First-principles data

When Ni<sub>3</sub>Cr<sub>3</sub>CaSr<sub>2</sub>P<sub>6</sub> in F222 is calculated with WC (remark: doubtful: it includes the strain energy of another functional's geometry), the excess enthalpy over a mechanical mixture of I-4m2 SrCrNiP<sub>2</sub> and I-4m2 CaCrNiP<sub>2</sub> is 8.627 meV atom⁻¹.